Calculated properties

InGaZnO4 (P2/m), vacancy of O next to a vacancy of O, with its cations ordered, in its lowest form at each charge by hybrid DFT (HSE06) (remark: not checked against measurements) → formation energy relative to the unstrained crystal at -1.5% hydrostatic volume strain, charge +2, Fermi energy at the valence band edge 97 meV, formation energy relative to the unstrained crystal at +1.5% hydrostatic volume strain, charge +2, Fermi energy at the valence band edge -120 meV, formation energy at -2% (001) biaxial strain relative to the unstrained crystal, charge state +2, Fermi level at the valence band maximum -449 meV, formation energy at +2% (001) biaxial strain relative to the unstrained crystal, charge state +2, Fermi level at the valence band maximum 289 meV, change in defect formation energy at -1% strain under uniaxial stress along [100], charge state +2, Fermi level at the VBM 33 meV, change in defect formation energy at +1% strain under uniaxial stress along [100], charge state +2, Fermi level at the VBM -47 meV
alpha-Al₂O₃, C–C defect pair (C(Al)–C(Al)), most stable geometry for each charge state by hybrid DFT (HSE06) (remark: not checked against measurements) → formation energy relative to the unstrained crystal at -1.5% hydrostatic volume strain, charge +2, Fermi energy at the valence band edge 64 meV, formation energy relative to the unstrained crystal at +1.5% hydrostatic volume strain, charge +2, Fermi energy at the valence band edge -85 meV, formation energy at -2% (001) biaxial strain relative to the unstrained crystal, charge state +2, Fermi level at the valence band maximum -255 meV, formation energy at +2% (001) biaxial strain relative to the unstrained crystal, charge state +2, Fermi level at the valence band maximum 525 meV, strain-induced shift in formation energy for the lowest-energy defect orientation, uniaxial stress along [100], -1% strain, q = +2, EF = E_VBM -74 meV, strain-induced shift in formation energy for the lowest-energy defect orientation, uniaxial stress along [100], +1% strain, q = +2, EF = E_VBM 49 meV
zinc-blende SiGe (F-43m), interstitial Mn, an ordered alloy, in its lowest form at each charge by hybrid DFT (HSE06) (remark: not checked against measurements) → formation energy relative to the unstrained crystal at -1.5% hydrostatic volume strain, charge +2, Fermi energy at the valence band edge 111 meV, formation energy relative to the unstrained crystal at +1.5% hydrostatic volume strain, charge +2, Fermi energy at the valence band edge -107 meV, formation energy shift for q = +2 at EF = EV under -2% in-plane biaxial strain on (001), energetically preferred orientation 387 meV, formation energy shift for q = +2 at EF = EV under +2% in-plane biaxial strain on (001), energetically preferred orientation 160 meV, strain-induced shift in formation energy for the lowest-energy defect orientation, uniaxial stress along [110], -1% strain, q = +2, EF = E_VBM 187 meV, strain-induced shift in formation energy for the lowest-energy defect orientation, uniaxial stress along [110], +1% strain, q = +2, EF = E_VBM 38 meV
diamond cubic Si (Fd-3m), Ag on Si's site, in its lowest form at each charge by hybrid DFT (HSE06) (remark: the spin is unsure) → ΔE^f (q = 0, hydrostatic, ΔV/V0 = -1.5%) 51 meV, ΔE^f (q = 0, hydrostatic, ΔV/V0 = +1.5%) -52 meV, formation energy relative to the unstrained crystal at -2% biaxial strain in the (001) plane, most stable orientation, defect charge 0 -206 meV, formation energy relative to the unstrained crystal at +2% biaxial strain in the (001) plane, most stable orientation, defect charge 0 -269 meV, change in defect formation energy at -1% strain under uniaxial stress along [110] for charge state 0, most favorable orientation 16 meV